First-principles data

Calculations on AuCu3In2 (Amm2) with DFT (LDA) (remark: doubtful: it includes the strain energy of another functional's geometry) yield an energy of formation of -0.02 eV per atom.
Calculations on Sn<sub>3</sub>N<sub>4</sub> (tritin tetranitride) (Pnma, no. 62) with DFT-r2SCAN yield an energy of formation of 0.26 eV per atom.
With DFT-r2SCAN, we obtain for CaMg2P2O8 (R-3) an energy of formation of -2.88 eV per atom.
Calculations on ZrVAs<sub>2</sub> (P6<sub>3</sub>mc, no. 186) with DFT-r2SCAN (remark: not the ground state) yield an energy of formation of -0.95 eV per atom.
With SevenNet-0 (machine-learned potential), we obtain for BeZnCdTe3 (Cc) an energy of formation of -0.44 eV per atom.
With vdW-DF-cx, we obtain for ScIn<sub>2</sub>AlN<sub>4</sub> (R-3m, no. 166) an energy of formation of -0.90 eV per atom.
With DFT-PBEsol, we obtain for Mg<sub>2</sub>Pd<sub>3</sub>Sn (P-3m1, no. 164) an energy of formation of -0.71 eV per atom.
Calculations on TiVSi (P4/nmm) with N12 yield an energy of formation of -0.87 eV per atom.
With DFT-PBEsol, we obtain for CdHgSTe (Pmm2) an energy of formation of -0.31 eV per atom.
With vdW-DF, we obtain for Zn<sub>2</sub>SiO<sub>4</sub> (zinc orthosilicate) (I-42m, no. 121) an energy of formation of -2.23 eV per atom. In experiments on Zn2SiO4 (R-3), the formation enthalpy is -1643.1 kJ/mol, or -2.4328 eV/atom (298 K).
With rVV10, we obtain for WOF4 (I4) an energy of formation of -2.72 eV per atom. As measured, WOF4 (C2/m) has a formation enthalpy of -1394.4 kJ/mol (298.15 K).
With optB88-vdW, we obtain for YScO<sub>3</sub> (yttrium orthoscandate) (R32, no. 155) (remark: doubtful: it includes the strain energy of another functional's geometry) an energy of formation of -3.86 eV per atom.
With r²SCAN+D3(BJ), we obtain for RbCsMgBr<sub>4</sub> (I4mm, no. 107) (remark: doubtful: it includes the strain energy of another functional's geometry) an energy of formation of -2.09 eV per atom.
Calculations on Mg4SSeTe2 (R3m) with rMS-RPBEl (remark: doubtful: it includes the strain energy of another functional's geometry) yield an energy of formation of -1.08 eV per atom.
With LAK, we obtain for Ti<sub>6</sub>GaN (R-3, no. 148) an energy of formation of -0.63 eV per atom.
Calculations on Mg2LiInSe4 (Cm) with WC yield an energy of formation of -1.05 eV per atom.